Simulation summary

Compound & Case & Functional & Remark & Result \\
\hline
the aqueous cleavage of the Ga-N bond of Ga(OH)F(H2O)-NHGa(OH)2(H2O) (a cluster model of GaN) by HCl & 3 further explicit waters, etchant at 1 mol/L, its parts already together, a path on which the metal first binds the new group & LC-ωPBE-D3(BJ)/SMD//B3LYP-D4 & this method missed its lab check; includes the metal's uptake of water; the metal may hold too few waters; forms with a further bridge, which can be much lower, were left out & reactant-complex free energy at 25 °C, referenced to the free reactants -27.3 kJ mol⁻¹; ΔG‡(TS1) vs. separated reactants (Ga–Cl formation, 25 °C) -6.1 kJ mol⁻¹; free energy at 25 °C of the intermediate with the bond unbroken and a new non-aqua ligand on the metal centre, relative to the isolated reactants -44.0 kJ mol⁻¹; Gibbs free energy of TS2 (Ga–N bond cleavage) relative to the separated reactants at 25 °C 18.0 kJ mol⁻¹; Gibbs free energy change from the separated reactants to the product complex at 25 °C -55.8 kJ mol⁻¹ \\
cleavage of the Si–Si bond in the Si cluster model Si(SiH$_{3}$)(OH)$_{2}$-SiH$_{3}$ by aqueous OH⁻ & explicit solvation by 6 further H2O, 1 mol dm⁻³ etchant, by an associative mechanism & r2SCAN-D4/SMD//B3LYP-D4 & this method missed its lab check & reactant-complex free energy at 25 °C, referenced to the free reactants -30.3 kJ mol⁻¹; free energy of TS1 with respect to the isolated reactants at 25 °C (Si–O formation with 2 H transfers) 26.4 kJ mol⁻¹; free-energy difference at 25 °C (first intermediate, an adduct, minus separated reactants) 4.6 kJ mol⁻¹; Gibbs free energy of TS2 (Si–Si bond cleavage) relative to the separated reactants at 25 °C 12.5 kJ mol⁻¹; ΔG(IM2) relative to isolated reactants (bond cleaved, new group on central atom, T = 25 °C) -21.3 kJ mol⁻¹; ΔG(separated reactants → H-transfer TS3) at 25 °C -26.1 kJ mol⁻¹ \\
the aqueous cleavage of the Si-H bond of Si-H on the dimer of a nine-atom cage cut from Si(100) and capped with H (a cluster model of silicon) by F⁻ with NH4⁺ & 3 further explicit waters, etchant at 1 mol/L, its parts already together, associative path & LC-ωPBE-D3(BJ)/SMD//B3LYP-D4 & this method missed its lab check & reactant-complex free energy at 25 °C, referenced to the free reactants 25.3 kJ mol⁻¹; ΔG‡(TS1) vs. separated reactants (Si–F formation, 25 °C) 72.1 kJ mol⁻¹; G(adduct intermediate) − G(separated reactants) at 25 °C 66.6 kJ mol⁻¹; Gibbs free energy ΔG at 25 °C of the second transition state, in which the Si–H bond breaks and hydrogen is transferred, referenced to infinitely separated reactants 126.4 kJ mol⁻¹; Gibbs free energy change from the separated reactants to the product complex at 25 °C 5.3 kJ mol⁻¹ \\
SiF$_{3}$-NHSiH$_{3}$ + HF reaction in water (Si–N bond breaking, silicon nitride cluster model) & explicit solvation by 4 further H2O, 1 mol dm⁻³ etchant, by an associative mechanism & LC-ωPBE-D3(BJ)/SMD//B3LYP-D4 & this method missed its lab check & reactant-complex free energy at 25 °C, referenced to the free reactants 29.7 kJ mol⁻¹; activation free energy ΔG‡ from the isolated reactants to TS1 at 25 °C (H transfer with formation of the Si-F bond) 34.1 kJ mol⁻¹; free-energy difference at 25 °C (first intermediate, an adduct, minus separated reactants) -4.9 kJ mol⁻¹; free energy of the hydrogen-transfer transition state TS2 with respect to the isolated reactants at 25 °C -2.1 kJ mol⁻¹; ΔG of the second intermediate vs. separated reactants (adduct, 25 °C) -17.5 kJ mol⁻¹; Gibbs free energy of TS3 (Si-O bond formation) relative to the separated reactants at 25 °C -4.3 kJ mol⁻¹ \\
Si(NH$_{2}$)$_{2}$(OH)-NHSiH$_{3}$ + H2O reaction in aqueous solution (Si–N cleavage, silicon nitride cluster model) & in water alone, 1 additional explicit solvent water, associative mechanism & ωB97M-V/SMD//B3LYP-D4 & this method missed its lab check & reactant-complex free energy at 25 °C, referenced to the free reactants 13.2 kJ mol⁻¹; free energy of TS1 with respect to the isolated reactants at 25 °C (Si–O formation with 2 H transfers) 74.0 kJ mol⁻¹; free-energy difference at 25 °C (first intermediate, an adduct, minus separated reactants) -5.7 kJ mol⁻¹; ΔG of the second intermediate vs. separated reactants (adduct, 25 °C) 47.8 kJ mol⁻¹; relative Gibbs energy of intermediate 3 (adduct, 25 °C, separated reactants = 0) 33.1 kJ mol⁻¹; ΔG(isolated reactants → Si–N cleavage TS4) at 25 °C 35.1 kJ mol⁻¹ \\
oxidative attack of H$_{2}$O$_{2}$ together with NH$_{3}$ on the Si–Si bond of the silicon model cluster SiF$_{3}$-SiH$_{3}$ in water & multi-step oxidation pathway, 3 extra explicit waters, 1 mol L⁻¹ pre-associated etchant & PBE0-D3(BJ)/SMD//B3LYP-D4 & this method missed its lab check & reactant-complex free energy at 25 °C, referenced to the free reactants 31.5 kJ mol⁻¹; ΔG‡(TS1) vs. separated reactants (Si–O formation, 25 °C) 36.2 kJ mol⁻¹; free-energy difference at 25 °C (first intermediate, an adduct, minus separated reactants) 31.2 kJ mol⁻¹; ΔG of the second intermediate vs. separated reactants (adduct, 25 °C) -16.2 kJ mol⁻¹; free-energy level of the third transition state relative to the separated reactants, Si-O bond making with Si-Si and O-O scission and H transfer, 25 °C 5.9 kJ mol⁻¹; Gibbs free energy change from the separated reactants to the product complex at 25 °C -546.7 kJ mol⁻¹ \\
HF-induced splitting of Si(OH)$_{2}$F-GeH$_{3}$ (SiGe model cluster) at its Si–Ge bond under aqueous conditions & explicit solvation by 3 further H2O, 1 mol dm⁻³ etchant, by an associative mechanism & ωB97M-V/C-PCM//B3LYP-D4 & this method missed its lab check & reactant-complex free energy at 25 °C, referenced to the free reactants 27.0 kJ mol⁻¹; free energy of TS1 with respect to the isolated reactants at 25 °C (Si–F formation with 2 H transfers) 42.5 kJ mol⁻¹; free-energy difference at 25 °C (first intermediate, an adduct, minus separated reactants) 29.7 kJ mol⁻¹; Gibbs free energy of TS2 (Si–Ge bond cleavage) relative to the separated reactants at 25 °C 67.3 kJ mol⁻¹; ΔG(IM2) relative to isolated reactants (bond cleaved, new group on central atom, T = 25 °C) 54.1 kJ mol⁻¹; Gibbs free energy change from the separated reactants to the product complex at 25 °C -96.7 kJ mol⁻¹ \\
breaking of the Si-Ge bond in a cluster model of SiGe, SiH$_{2}$(GeH$_{3}$)-GeH$_{3}$, on reaction with HF$_{2}$⁻ in the aqueous phase & no added explicit waters, c(etchant) = 1 mol dm⁻³, via an associative pathway & r2SCAN-D4/SMD//B3LYP-D4 & this method missed its lab check; with so few waters the separated reactants lie too high, so the etchant seems too reactive & reactant-complex free energy at 25 °C, referenced to the free reactants 24.0 kJ mol⁻¹; ΔG‡(TS1) vs. separated reactants (Si–F formation, 25 °C) 64.6 kJ mol⁻¹; free-energy difference at 25 °C (first intermediate, an adduct, minus separated reactants) 49.3 kJ mol⁻¹; Gibbs free energy of TS2 (Si–Ge bond cleavage) relative to the separated reactants at 25 °C 65.0 kJ mol⁻¹; ΔG(IM2) relative to isolated reactants (bond cleaved, new group on central atom, T = 25 °C) 54.1 kJ mol⁻¹; ΔG(separated reactants → H-transfer TS3) at 25 °C 54.3 kJ mol⁻¹ \\
the aqueous cleavage of the Si-C bond of SiF3-CH2Cl (a cluster model of a low-k film, as made or after a plasma) by acid hydrolysis with H3O⁺ & 3 further explicit waters, etchant at 1 mol/L, associative path & r2SCAN-D4/SMD//B3LYP-D4 & this method missed its lab check; probably too high, as the hydronium must stay beside the bond & reactant-complex free energy at 25 °C, referenced to the free reactants 35.5 kJ mol⁻¹; activation free energy ΔG‡ from the isolated reactants to TS1 at 25 °C (H transfer with formation of the Si-O bond) 72.3 kJ mol⁻¹; G(adduct intermediate) − G(separated reactants) at 25 °C 58.5 kJ mol⁻¹; ΔG of TS2 relative to the separated reactants (Si–O formation, Si–C cleavage and H transfer, 25 °C) 159.1 kJ mol⁻¹; Gibbs free energy change from the separated reactants to the product complex at 25 °C -62.0 kJ mol⁻¹ \\
aqueous Si-N acid hydrolysis of Si(OH)$_{3}$-NHSiH$_{3}$ (SiN cluster model) with H$_{3}$O⁺ & explicit solvation by 2 further H2O, 1 mol dm⁻³ etchant, by an associative mechanism & PBE0-D3(BJ)/SMD//B3LYP-D4 & this method missed its lab check & reactant-complex free energy at 25 °C, referenced to the free reactants 10.3 kJ mol⁻¹; ΔG‡(TS1) vs. separated reactants (Si–O formation, 25 °C) 27.5 kJ mol⁻¹; G(adduct intermediate) − G(separated reactants) at 25 °C 10.0 kJ mol⁻¹; G(TS2) − G(separated reactants) for Si–N bond breaking with H transfer at 25 °C 35.9 kJ mol⁻¹; Gibbs free energy change from the separated reactants to the product complex at 25 °C -44.8 kJ mol⁻¹ \\
acid hydrolysis of the Ge–O bond in the GeO$_{2}$ cluster model Ge(OGeH$_{3}$)$_{2}$(OH)-OGeH$_{3}$ by aqueous H$_{3}$O⁺ & explicit solvation by 3 further H2O, 1 mol dm⁻³ etchant, by an associative mechanism & ωB97M-V/SMD//B3LYP-D4 & this method missed its lab check; probably too high, as the hydronium must stay beside the bond & reactant-complex free energy at 25 °C, referenced to the free reactants 20.3 kJ mol⁻¹; activation free energy ΔG‡ from the isolated reactants to TS1 at 25 °C (H transfer with formation of the Ge-O bond) 41.0 kJ mol⁻¹; free-energy difference at 25 °C (first intermediate, an adduct, minus separated reactants) 32.5 kJ mol⁻¹; ΔG of the second intermediate vs. separated reactants (adduct, 25 °C) 34.1 kJ mol⁻¹; relative Gibbs energy of intermediate 3 (adduct, 25 °C, separated reactants = 0) 50.5 kJ mol⁻¹; ΔG(separated reactants → adduct Int4) at 25 °C 44.8 kJ mol⁻¹ \\
aqueous cleavage of the Si-O bond of Si(OSiH3)2(O⁻)-OSiH3 (a cluster model of SiO2 in an alkali) by HF with H3O⁺ & explicit solvation by 3 extra waters, 1 molar etchant in preassociated form, associative channel & PBE0-D3(BJ)/SMD//B3LYP-D4 & this method missed its lab check & reactant-complex free energy at 25 °C, referenced to the free reactants -74.5 kJ mol⁻¹; activation free energy ΔG‡ from the isolated reactants to TS1 at 25 °C (H transfer with formation of the Si-F bond) -26.4 kJ mol⁻¹; free-energy difference at 25 °C (first intermediate, an adduct, minus separated reactants) -44.3 kJ mol⁻¹; ΔG of the second intermediate vs. separated reactants (adduct, 25 °C) -39.1 kJ mol⁻¹; Gibbs free energy change from the separated reactants to the product complex at 25 °C -70.0 kJ mol⁻¹ \\